Computed values

compound, symmetry, case, method, remark, result
bare (0001) β-Si₃N₄, -, "C atom (in C6H18N3Si; bonded to 3 H and N; C-N 1.49 Å) of reacted SiH(NMe2)3 (split into C6H18N3Si (on N and Si) and H (on N)), 0.67 nm⁻² coverage", r2SCAN on r2SCAN+rVV10 geometries, "the surface is metastable, as it has a lower form; other products may be lower", "ground-state q_Bader(C) 0.24 e; QTAIM charge of C in the presence of the core hole, including the hole's charge -0.81 e; adsorbate Bader electron gain in the core-hole state (overstates charge transfer) 0.17"
MoCl₅ on chlorinated monoclinic HfO₂(-111) with 2.3 terminal and 6.9 bridging Cl per nm², -, "molecular adsorption, coverage 0.76 nm⁻²", HSE06-D3//r2SCAN+rVV10, not checked against measurements, adsorption energy (negative if bound) -0.82 eV
amorphous Ga-Zn oxide (Ga:Zn = 5:1), -, "O atom (bonded to 3 Ga; 2.73 Å from the defect) at an O vacancy (charge 0; the missing O was bonded to 2 Ga and 1 Zn; nearest metals Ga at 1.6 Å, Ga at 1.7 Å, Zn at 2.6 Å, Ga at 3.0 Å and Ga at 3.3 Å)", LAK on r2SCAN geometries, such values missed their lab check; a learned potential made the glass, ¹⁷O NMR quadrupolar coupling parameter C_Q 5.66 MHz
amorphous SiO₂ slab bearing 4.1 OH per square nanometer of surface, -, "band of the scissor of CH2 bonded to C and N (2 modes per cell) at the reacting site after the step O-H* + SiMe3(NC4H8) → O-SiMe2(NC4H8)* + CH4, 1.5 nm² surface cell", r2SCAN+rVV10, "not checked against measurements; one small patch, and a learned potential made the glass; the product may have lower forms", IR intensity per cell with the field normal to the surface 0.7 km/mol
neutral Si–O bond hydrolysis in Si(OSiH₃)F₂–OSiH₃ (SiO₂ cluster model) in water, -, "6 additional explicit water molecules, pure water, associative mechanism", ωB97M-V/SMD//B3LYP-D4, this method missed its lab check; the change with temperature is unreliable, "overall free-energy barrier ΔG‡ (80 °C, largest climb from the reactants or any earlier minimum) 54.3 kJ mol⁻¹; base-10 logarithm of the per-bond Eyring rate (s⁻¹) in neat water at 80 °C 4.8; overall free-energy barrier ΔG‡ (160 °C, largest climb from the reactants or any earlier minimum) 70.2 kJ mol⁻¹; base-10 logarithm of the per-bond Eyring rate (s⁻¹) in neat water at 160 °C 4.5"
non-crystalline Ga-Zn oxide of metal composition Ga:Zn = 2:1, -, "O atom (bonded to 1 Ga and 2 Zn; 2.80 Å from the defect) at an O vacancy (charge 0; the missing O was bonded to 2 Ga and 1 Zn; nearest metals Zn at 1.5 Å, Ga at 1.6 Å, Ga at 1.8 Å, Ga at 3.1 Å and Ga at 3.3 Å)", HSE06 on r2SCAN geometries, such values missed their lab check; a learned potential made the glass, ¹⁷O NMR quadrupolar coupling parameter C_Q 5.37 MHz
4H-SiC, -, "C self-interstitial paired with Si-site Mg, quasi-cubic (k) Si site, total magnetic moment 1 μB for q = +1 and 0 μB for q = 0, metastable configuration for q = +1", HISS, "from an extrapolated curve; such barriers missed their lab check, and real ones can be far lower", "ΔE_b for hole capture, q = 0 (classical, from potential energy curves along the configuration coordinate) 0.00 eV"
ZnF₂(110) surface, -, "ligand transfer F* + SiHCl(CH3)2 → H* + SiFCl(CH3)2, which hands H to a top Zn atom (originally bonded to 5 F), 1.65 nm² supercell", transition-state theory on HSE06-D3(BJ)//r2SCAN+rVV10, r2SCAN+rVV10 missed its lab check on barriers; a lower path may exist; the barrier may be largely the molecule's release from another site, "log10(rate/s⁻¹) per free site, from the gas at 1 Torr and 150 °C -4.2; log10(rate/s⁻¹) per free site, from the gas at 1 Torr and 250 °C -3.4; log10(rate/s⁻¹) per free site, from the gas at 1 Torr and 350 °C -2.8; log10 of the rate constant (s⁻¹) from the adsorbed state at 150 °C -4.0; log10 of the rate constant (s⁻¹) from the adsorbed state at 250 °C -1.0; log10 of the rate constant (s⁻¹) from the adsorbed state at 350 °C 1.1"
reaction MoO2(acac)2(g) + 1/2 CH3OH(g) → Mo(s) + 13/2 CO(g) + 4 CH4(g), -, acac: acetylacetonate, RPBE//rev-vdW-DF2, "this method missed its lab check, putting depositions too far uphill", reaction energy from total electronic energies 4.76 eV; Gibbs free energy of reaction at 200 °C and 1 bar partial pressure of each gas -2.43 eV; Gibbs free energy of reaction at 300 °C and 1 bar partial pressure of each gas -3.77 eV; Gibbs free energy of reaction at 400 °C and 1 bar partial pressure of each gas -5.10 eV
substitutional Ru on Al sites at the RhAl(110)/O-terminated α-quartz SiO₂(0001) coincidence interface, -, "solute in place of Al, 0.8 Å away from the interface plane, areal density one solute per 1.25 nm², 10:6 cell matching, rotation angle 0°, SiO₂ in-plane strains of 0.9% and -1.1%", DFT (r2SCAN), "not checked against measurements; an idealized interface, with no sites tried inside the SiO2; the partner has distorted", ΔE_seg from a substitutional site in bulk RhAl (negative = attractive) -0.21 eV
amorphous In-Zn oxide (In:Zn = 5:1), -, "O atom (bonded to 4 In; 3.53 Å from the defect) at an O vacancy (charge +2; the missing O was bonded to 3 In; nearest metals In at 2.5 Å, In at 2.6 Å, In at 2.6 Å, In at 3.4 Å and In at 3.4 Å)", DFT (r2SCAN), "not checked against measurements; a learned potential made the glass; without the cell's charged background, about 0.2 eV higher per unit of positive charge; with the core hole its sign may differ", "initial-state O 1s core-level binding energy shift relative to the O average in the defect-free film 0.47 eV; O 1s BE shift (initial state only, same atom, defective minus pristine) 0.21 eV"
SiHOC(CH₃)(CHC(CH₃)(O))(a) → SiOC(CH₃)(CHC(CH₃)(O))(a) + H(a) on platinum(111), -, -, rev-vdW-DF2, not checked against measurements, ΔE of reaction with adsorbates at infinite separation 0.01 eV
amorphous In-Ga-Zn oxide (In:Ga:Zn = 2:1:3), -, "Ga atom (bonded to 4 O at 1.84 to 1.89 Å), defect-free, quenched sample 4", r2SCAN with semicore states, such values missed their lab check; a learned potential made the glass, nuclear quadrupole coupling constant C_Q of ⁷¹Ga -18.9 MHz
monoclinic ZrO2, P21/c, "Tc on Zr's site, charge -3, spin 1, about C1 symmetry, nucleus: Zr with 7 O at 2.05 to 2.29 Å, 3.19 Å from the atom with the most spin", r2SCAN on HSE06 geometries, not checked against measurements; this charge is never the stable one; the ground state is unsure, ⁹¹Zr nuclear quadrupole coupling constant (NQCC) -26.3 MHz
"hexagonal-phase La₂O₃(0001), bare", -, "band of the C-H stretch of CH3 bonded to N (the 2nd highest in wavenumber of 3 such; one mode per cell) at the reacting site after the step SiMe3(NMe2) → SiMe3* + NMe2*, 1.2 nm² surface cell", DFT (PBEsol), "not checked against measurements; the product may have lower forms; rough, from few k-points", in-plane IR intensity per cell (x + y) 290 km/mol
GaN, P6₃mc, "recoiling N atom, WZ, PKA coordinated by 4 Ga, 192 atoms, 0 K, recoil ≈3° off a bond axis and toward that neighbor, 3° to a PKA→bonded neighbor vector, 71° to c, impact parameter b = 0.1 Å for Ga 1.9 Å downrange, single run, E_PKA = 29.7 eV", RPBE on r2SCAN geometries, not checked against measurements, stored energy of the relaxed damage 7.72 eV